β-ZrF$_4$ (100) surface, reaction Zr* + 4 F* + 2 Htfac(g) → Zr vacancy + ZrF2(tfac)2(g) + 2 HF(g) (tfac = trifluoroacetylacetonate) at a top Zr atom (originally bonded to 6 F), A = 1.54 nm² per surface cell / RPBE//r2SCAN+rVV10 (remark: r2SCAN+rVV10 missed its lab check on which materials etch) / overall reaction energy per atom removed: 1.09 eV